formula  symmetry  system  theory  calculated VBM–CBM gap [eV]
Ti6Zr3CN2  C2/m, #12  biaxially strained by +2.4% in the (001) plane  DFT-r2SCAN  0.00
InAg2BS4  I-4, #82  biaxially strained by +3% in the (001) plane  DFT-HSE06  2.21
AgMgSr  P4/nmm, #129  -  vdW-DF3-opt2  0.00
Al5N2PAs2  R3m, #160  P = 2 GPa  DFT (LDA)  0.00